Simulation summary

Within PET-OMat-S (machine-learned potential), Ba4AsP11 (space group P1, triclinic) is found to have a volume of 26.1 A^3/atom.
Within PET-OMat-S (machine-learned potential), Cu4MnSe4 (space group I-42m) (at 8 GPa) is found to have a lowest zone-centre optic mode frequency (negative when imaginary) of 49.42 cm-1.
Within LDA, lithium zinc bromide (Li2ZnBr4) (space group I-4, tetragonal) is found to have a ΔEf of -1.50 eV per atom.
WMoGe4 (space group Cmmm) was studied in PBEsol, where its λep equals 0.312 and its mean free path le of conduction electrons at 300 K equals 9.567 nm.
Within PBEsol, ZnTiN2 (space group I-42d) is found to have an εs of 15.3.
Within GW (G0W0 from r2SCAN), AlYN2 (space group P3m1, trigonal) (under uniaxial strain of +3% in the [1-100] direction, other dimensions fixed) is found to have a theoretical bandgap of 2.69 eV.
Within AM05, Mg3Be4Se2Te5 (space group R3m, rhombohedral) is found to have an electron band mass of 0.24 m₀.
BAl4N2As3 (space group I-4m2, tetragonal) was studied in rVV10, where its volume equals 15.9 A^3/atom.
Within PBEsol, SnInCu10 (space group C2/m, monoclinic) ((010)-plane biaxial strain: -2.4%, cell clamped out of plane) (remark: doubtful) is found to have a density of states within about 0.4 eV of the Fermi energy of 0.274 states/eV per atom.
InAg3CaSr (space group Cm, monoclinic) was studied in LDA (remark: doubtful: it includes the strain energy of another functional's geometry), where its energy relative to the composition-weighted average of Sr2Ag3In and Ca2Ag3In in their Cm forms equals 5.830 meV/atom.
Within optB88-vdW, Ca6LaSr3Ba2 (space group I4mm, tetragonal) is found to have a theoretical bandgap of 0.00 eV.
Within TM, germanium carbide (GeC) (space group P-6m2, hexagonal) (under biaxial strain of -2% in the (0001) plane) is found to have a volume of 11.6 A^3/atom.